Simulation summary

compound	system	method	remark	result
rearranged bare β-Si₃N₄(0001) after 3-for-1 replacement of nitrogen by chlorine (2.0 N replaced per nm²)	1.50 nm² cell	r2SCAN+rVV10	a rebuilt layer, which a real surface needn't reach	mean Bader charge before the modification (surface Si bonded to 1 Cl of the added atoms) 3.09 e; mean Bader charge after the modification (surface Si bonded to 1 Cl of the added atoms) 3.17 e; mean length of the intact back bonds to N before the modification (surface Si bonded to 1 Cl of the added atoms) 1.771 Å; mean length of the intact back bonds to N after the modification (surface Si bonded to 1 Cl of the added atoms) 1.727 Å
initially unpassivated molybdenum (110) surface with nitrogen adsorbed to an areal density of 14.3 atoms/nm²	0.84 nm² cell	r2SCAN+rVV10	a rebuilt layer, which a real surface needn't reach	mean Bader charge before the modification (surface Mo bonded to 1 N of the added atoms) 0.07 e; mean Bader charge after the modification (surface Mo bonded to 1 N of the added atoms) 0.27 e; mean length of the intact back bonds to Mo before the modification (surface Mo bonded to 1 N of the added atoms) 2.711 Å; mean length of the intact back bonds to Mo after the modification (surface Mo bonded to 1 N of the added atoms) 2.765 Å
initially unpassivated copper (110) surface with chlorine adsorbed to an areal density of 16.7 atoms/nm²	0.72 nm² cell	r2SCAN+rVV10	a rebuilt layer, which a real surface needn't reach	mean Bader charge before the modification (surface Cu bonded to 1 Cl of the added atoms) 0.00 e; mean Bader charge after the modification (surface Cu bonded to 1 Cl of the added atoms) 0.19 e; mean length of the intact back bonds to Cu before the modification (surface Cu bonded to 1 Cl of the added atoms) 2.519 Å; mean length of the intact back bonds to Cu after the modification (surface Cu bonded to 1 Cl of the added atoms) 2.514 Å
F-substituted a-InGaZnO₄ (initially bare, 3.4 O nm⁻² replaced, 2 F for each)	1.16 nm² cell	r2SCAN+rVV10	a rebuilt layer, which a real surface needn't reach; one patch of a glass that a learned potential made	mean Bader charge before the modification (surface In bonded to 1 F of the added atoms) 1.90 e; mean Bader charge after the modification (surface In bonded to 1 F of the added atoms) 1.96 e; mean length of the intact back bonds to O before the modification (surface In bonded to 1 F of the added atoms) 2.125 Å; mean length of the intact back bonds to O after the modification (surface In bonded to 1 F of the added atoms) 2.115 Å
initially bare InP(110) surface at HCl coverage of 6.1 nm⁻²	1.47 nm² cell	r2SCAN+rVV10	a rebuilt layer, which a real surface needn't reach	mean Bader charge before the modification (lifted surface In bonded to 2 Cl of the added atoms) 0.87 e; mean Bader charge after the modification (lifted surface In bonded to 2 Cl of the added atoms) 1.37 e; mean length of the intact back bonds to P before the modification (lifted surface In bonded to 2 Cl of the added atoms) 2.509 Å; mean length of the intact back bonds to P after the modification (lifted surface In bonded to 2 Cl of the added atoms) 2.574 Å
fluorinated MgO(111), with 13.1 bridging F per nm², after replacing 2.2 O per nm² by 2 F each	0.92 nm² cell	r2SCAN+rVV10	a rebuilt layer, which a real surface needn't reach	mean Bader charge before the modification (lifted surface Mg bonded to 1 F of the added atoms) 1.76 e; mean Bader charge after the modification (lifted surface Mg bonded to 1 F of the added atoms) 1.79 e; mean length of the intact back bonds to F before the modification (lifted surface Mg bonded to 1 F of the added atoms) 1.964 Å; mean length of the intact back bonds to F after the modification (lifted surface Mg bonded to 1 F of the added atoms) 1.896 Å
initially bare AlN(101̄0) surface at HCl coverage of 4.3 nm⁻²	0.93 nm² cell	r2SCAN+rVV10	-	mean Bader charge before the modification (surface N bonded to 1 H of the added atoms) -2.42 e; mean Bader charge after the modification (surface N bonded to 1 H of the added atoms) -2.09 e; mean length of the intact back bonds to Al before the modification (surface N bonded to 1 H of the added atoms) 1.804 Å; mean length of the intact back bonds to Al after the modification (surface N bonded to 1 H of the added atoms) 1.881 Å
hydroxylated anatase TiO₂(001) (4.7 nm⁻² terminal OH) with 6.2 nm⁻² adsorbed HCl	1.28 nm² cell	r2SCAN+rVV10	-	mean Bader charge before the modification (lifted surface O bonded to 2 H of the added atoms) -1.17 e; mean Bader charge after the modification (lifted surface O bonded to 2 H of the added atoms) -1.21 e
initially unpassivated iridium (100) surface with hydrogen adsorbed to an areal density of 27.2 atoms/nm²	1.18 nm² cell	r2SCAN+rVV10	-	mean Bader charge before the modification (surface Ir bonded to 4 H of the added atoms) -0.06 e; mean Bader charge after the modification (surface Ir bonded to 4 H of the added atoms) 0.12 e; mean length of the intact back bonds to Ir before the modification (surface Ir bonded to 4 H of the added atoms) 2.673 Å; mean length of the intact back bonds to Ir after the modification (surface Ir bonded to 4 H of the added atoms) 2.723 Å
fully dehydroxylated, siloxane-bridged α-quartz SiO₂(0001) following uptake of 3.5 HBr/nm² on the clean surface	1.44 nm² cell	r2SCAN+rVV10	a rebuilt layer, which a real surface needn't reach	mean Bader charge before the modification (surface O bonded to 1 H of the added atoms) -1.67 e; mean Bader charge after the modification (surface O bonded to 1 H of the added atoms) -1.47 e; mean length of the intact back bonds to Si before the modification (surface O bonded to 1 H of the added atoms) 1.609 Å; mean length of the intact back bonds to Si after the modification (surface O bonded to 1 H of the added atoms) 1.608 Å
initially unpassivated silver (111) surface with iodine adsorbed to an areal density of 10.4 atoms/nm²	0.86 nm² cell	r2SCAN+rVV10	a rebuilt layer, which a real surface needn't reach	mean Bader charge before the modification (surface Ag bonded to 1 I of the added atoms) 0.00 e; mean Bader charge after the modification (surface Ag bonded to 1 I of the added atoms) 0.08 e; mean length of the intact back bonds to Ag before the modification (surface Ag bonded to 1 I of the added atoms) 2.880 Å; mean length of the intact back bonds to Ag after the modification (surface Ag bonded to 1 I of the added atoms) 2.883 Å
HBr/In₂O₃(111) (bixbyite phase, coverage 6.8 nm⁻², clean starting surface)	1.78 nm² cell	r2SCAN+rVV10	a rebuilt layer, which a real surface needn't reach	mean Bader charge before the modification (surface O bonded to 1 H of the added atoms) -1.26 e; mean Bader charge after the modification (surface O bonded to 1 H of the added atoms) -1.28 e; mean length of the intact back bonds to In before the modification (surface O bonded to 1 H of the added atoms) 2.148 Å; mean length of the intact back bonds to In after the modification (surface O bonded to 1 H of the added atoms) 2.214 Å
HF/Y₂O₃(111) (bixbyite phase, coverage 9.3 nm⁻², clean starting surface)	1.94 nm² cell	r2SCAN+rVV10	a rebuilt layer, which a real surface needn't reach	mean Bader charge before the modification (lifted surface O bonded to 2 H of the added atoms) -1.46 e; mean Bader charge after the modification (lifted surface O bonded to 2 H of the added atoms) -1.24 e; mean length of the intact back bonds to Y before the modification (lifted surface O bonded to 2 H of the added atoms) 2.209 Å; mean length of the intact back bonds to Y after the modification (lifted surface O bonded to 2 H of the added atoms) 2.442 Å
HCl-adsorbed hydroxylated hexagonal La₂O₃(0001) (5.0 HCl nm⁻², rearranged OH termination)	1.20 nm² cell	r2SCAN+rVV10	a rebuilt layer, which a real surface needn't reach	mean Bader charge before the modification (surface La bonded to 2 Cl of the added atoms) 2.16 e; mean Bader charge after the modification (surface La bonded to 2 Cl of the added atoms) 2.18 e; mean length of the intact back bonds to O before the modification (surface La bonded to 2 Cl of the added atoms) 2.564 Å; mean length of the intact back bonds to O after the modification (surface La bonded to 2 Cl of the added atoms) 2.487 Å
initially bare Ge(100), with buckled dimers (p(2×2)), after adsorbing 0.8 HBr per nm²	1.28 nm² cell	r2SCAN+rVV10	-	mean Bader charge before the modification (surface Ge bonded to 1 Br of the added atoms) 0.10 e; mean Bader charge after the modification (surface Ge bonded to 1 Br of the added atoms) 0.35 e; mean length of the intact back bonds to Ge before the modification (surface Ge bonded to 1 Br of the added atoms) 2.530 Å; mean length of the intact back bonds to Ge after the modification (surface Ge bonded to 1 Br of the added atoms) 2.476 Å
rearranged form of bare monoclinic HfO2(001), after replacing 0.9 O per nm² by S	1.05 nm² cell	r2SCAN+rVV10	-	mean Bader charge before the modification (surface Hf bonded to 1 S of the added atoms) 2.66 e; mean Bader charge after the modification (surface Hf bonded to 1 S of the added atoms) 2.62 e; mean length of the intact back bonds to O before the modification (surface Hf bonded to 1 S of the added atoms) 2.088 Å; mean length of the intact back bonds to O after the modification (surface Hf bonded to 1 S of the added atoms) 2.081 Å